1. V6RhGa in Pm-3: DFT-HSE06 Hill-averaged Poisson ratio 0.324, speed of sound (longitudinal, polycrystalline) 6.692 km s⁻¹, v_t (polycrystal) 3.415 km s⁻¹, elastic-constant Debye temperature T_D 482.3 K